DD-RSH-CAM gives the $\mathrm{v_{Sb}}$ defect in Mg$_{2}$GaSbN$_{4}$ (space group Pmn2$_{1}$, #31) a trap level E$_{t}$ − E$_{v}$ (2+/3+) of 1.82 eV, a trap depth E$_{c}$ − E$_{t}$ (2+/3+) of 1.41 eV, a trap level E$_{t}$ − E$_{v}$ (+/2+) of 2.06 eV, a trap depth E$_{c}$ − E$_{t}$ (+/2+) of 1.16 eV, a trap level E$_{t}$ − E$_{v}$ (0/+) of 2.48 eV and a donor ionization energy (0/+) of 0.74 eV. r²SCAN with HSE06 band edges predicts that N on In's site in InAl3N4 (space group Cm) has an emission linewidth at 300 K for electron capture by the +1 charge state of 0.64 eV.